Computed values

Substitutional Cd on the Ga site in GaNi4Zr in F-43m (1-in-4 replacement) was studied in HSE06 hybrid DFT, where its substitutional energy equals 0.6 eV.
Within vdW-DF2, orthorhombic europic fluoride is found to have a maximum local spin moment of 5.883 μ_B.
CoEuGe3(1 0 0) surface in I4mm (film 4.2 angstroms in thickness) was studied in DFT (PBEsol) (remark: doubtful), where its spin polarisation of the electronic states near the Fermi level equals 28.45 %.
A neutral Mo antisite on the Si site in MoRu2Si in P4/mmm (periodic cell with 32 atoms) was studied in r2SCAN+SOC, where its density of electronic states g(E) within roughly 0.4 eV on either side of the Fermi level equals 0.542 states/eV per atom.
Within DFT (PBEsol), substitutional S on the C site (site 1 of 4) in C4Hf5N2Zr in P3m1 (1-in-16 replacement) is found to have a density of electronic states g(E) within roughly 0.4 eV on either side of the Fermi level of 0.203 states/eV per atom.
GdTaO4 in P2/c was studied in DD-RSH-CAM, where its computed widest DOS gap near the Fermi level EF equals 6.721 eV, its computed energy separation between the highest filled and lowest empty states equals 6.721 eV and its maximum local spin moment equals 6.920 μ_B.
A slab cut parallel to the (010) plane of Hf2In3Zr (thickness ≈ 13 Å, indexed as {110} in the underlying tetragonal cell, Cd substituted for the outermost In) was studied in HSEsol+SOC, where its work function Φ equals 4.0 eV.
ScTiNi6 in P4/mmm was studied in DFT-LDA, where its density of electronic states g(E) within roughly 0.4 eV on either side of the Fermi level equals 0.834 states/eV per atom.
Substitutional Hg on the Ag site (site 1 of 3) in Ag4InS8Y3 in C2/m (1-in-8 replacement) was studied in HSE06 hybrid DFT, where its computed widest DOS gap near the Fermi level EF equals 1.846 eV and its computed energy separation between the highest filled and lowest empty states equals 0.000 eV.
Au2Mg4Pd in R-3m was studied in DFT-LDA (remark: doubtful: it includes the strain energy of another functional's geometry), where its enthalpy of formation equals -0.6 eV/atom.
A nanosheet of Hf2S3Se in P-3m1 (1 ML) was studied in HSE06+D3, where its computed Eg (direct) equals 1.682 eV.
A nanosheet of CdI6Sn2 in C2/m (2-layer slab) was studied in HSE06+D3, where its average nearest-neighbor distance equals 3.075 Å, its thickness d from the bottommost to the topmost atom equals 10.98 Å and its mean spacing of neighbouring layers equals 7.208 Å.
GaRu2Sc3 in P4/mmm was studied in r2SCAN meta-GGA, where its enthalpy of formation equals -0.7 eV/atom.
Within HSE12s, Al2As3In(1 0 0) surface in Cmc21 (film 12.3 angstroms in thickness) is found to have an electron affinity (EA) of 3.8 eV.
Within HSE12s, the (1 0 0) surface plane of Mg2C3 (dimagnesium tricarbide) in Pnnm (film 15.8 angstroms in thickness) is found to have an electron affinity (EA) of 3.1 eV.
Within DFT (PBEsol), substitutional As on the S site (site 3 of 3) in a sheet of In2S3 (diindium trisulfide) (1-in-12 replacement) is found to have a cell spin magnetic moment of 1 μ_B and a maximum local spin moment of 0.434 μ_B.
Pd substituting for Al in Zr3AlC2 MAX phase in P63/mmc (1 in 6) was studied in DFT (PBEsol), where its substitutional energy equals 0.1 eV.
The (100) surface of Cd5SSe4 in Immm (5.9 Å film) was studied in DFT (PBEsol), where its density of electronic states g(E) within roughly 0.2 eV on either side of the Fermi level equals 0.392 states/eV per atom.
Within PET-MAD-S 1.6 (machine-learned potential), Mg4CuZn in I422 is found to have a bulk modulus K of 53 GPa.
Within DFT (PBEsol), a neutral Nb vacancy (site 2 of 3) in Nb10Si6C in P-31m (34-atom cell, from the pure elements) is found to have an E_f of 1.9 eV.
Within vdW-DF-C09, substitutional F on the O site (next to 2 Ca and 4 Sr) in CaO2Sr in P4/mmm (1-in-16 replacement) is found to have a computed widest DOS gap near the Fermi level EF of 3.251 eV and a computed energy separation between the highest filled and lowest empty states of 0.000 eV.
The (100) surface of MgCd2Hg2S5 in I-4m2 (6.2 Å film) was studied in HSE06 hybrid DFT, where its average nearest-neighbor distance equals 2.469 Å, its slab thickness between the outermost nuclei equals 4.502 Å and its minimum distance between any two atoms equals 2.375 Å.
Within rev-vdW-DF2, Sc3HfPd4 in R-3m is found to have a density of electronic states g(E) within roughly 0.4 eV on either side of the Fermi level of 0.787 states/eV per atom.
A neutral Ti antisite on the Pt site in PtTi in P4/mmm (32-atom cell, Ti-rich growth conditions) was studied in HSE06 hybrid DFT (remark: doubtful: it includes the strain energy of another functional's geometry), where its E_f equals -0.4 eV.